Br (space group Cmce) by r2SCAN+rVV10 shifted to the HSE06 gap => static refractive index n(0) 2.50, high-frequency dielectric constant ε∞ 6.26, n(589 nm) 2.87, birefringence Δn at long wavelengths 1.450, refractive-index anisotropy at 589 nm 1.988, lowest photon energy with direct absorption coefficient α_dir ≥ 1 μm⁻¹ 2.88 eV
Y2SnS4 (space group Fd-3m, #227) by r2SCAN+rVV10 shifted to the HSE06 gap => static refractive index n(0) 2.70, high-frequency dielectric constant ε∞ 7.30, n(589 nm) 4.16, lowest photon energy with direct absorption coefficient α_dir ≥ 1 μm⁻¹ 2.04 eV, computed E_onset − Eg 0.09 eV, lowest photon energy with direct absorption coefficient α_dir ≥ 10 μm⁻¹ 2.06 eV
NaBa3Nd3Si6O20 (space group Ama2, #40) by r2SCAN shifted to the HSE06 gap => static refractive index n(0) 1.68, high-frequency dielectric constant ε∞ 2.82, n(589 nm) 1.70, birefringence Δn at long wavelengths 0.012, refractive-index anisotropy at 589 nm 0.013, Abbe number (νd) 60
SrSbO2F (space group P21/m, #11) by r2SCAN shifted to the HSE06 gap => static refractive index n(0) 1.80, high-frequency dielectric constant ε∞ 3.23, n(589 nm) 1.84, birefringence Δn at long wavelengths 0.116, refractive-index anisotropy at 589 nm 0.133, Abbe number (νd) 26